Q: What does DFT (r2SCAN) give for interstitial H at the (101) twin boundary in monoclinic HfO2 (most stable site, charge -1, one solute atom per 0.82 nm²) (remark: no finite-size charge correction)?
A: The distance from the H solute to the nearest Hf atom is 2.02 Å, the distance from the H solute to the nearest O atom is 2.19 Å, the Bader charge of solute H is -0.55 e and the Voronoi polyhedral volume of the H solute atom is 9.7 Å3.